DFT results

Task: estimate the HSE06 result for Al on Zr's site next to interstitial H in monoclinic ZrO2 [P21/c] (charge -1, spin 1/2, about C1 symmetry, nucleus: Zr with 7 O at 2.03 to 2.31 Å, 3.92 Å from the atom with the most spin) (remark: hardly checked against measurements for such a metal; this charge is never the stable one; much of the isotropic part may be the PAW potential's error; the isotropic part is numerically unsure by about 3 MHz; the orbital term is left out, and may be large; the isotropic part lacks core polarization).
Answer: ⁹¹Zr Fermi contact term A_iso 6.16 MHz

Task: estimate the PBEsol on HSE06 geometries result for H at an interstitial site complexed with Al incorporated on the Hf sublattice in HZO [Pc] (polar orthorhombic phase, Hf and Zr in alternate (001) planes, charge +1, spin 1/2, about C1 symmetry, nucleus: Zr with 7 O at 2.04 to 2.29 Å, 2.28 Å from the atom with the most spin) (remark: a lower, rearranged state exists; the isotropic part is numerically unsure by about 3 MHz; the isotropic part lacks core polarization).
Answer: ⁹¹Zr Fermi contact term A_iso 7.22 MHz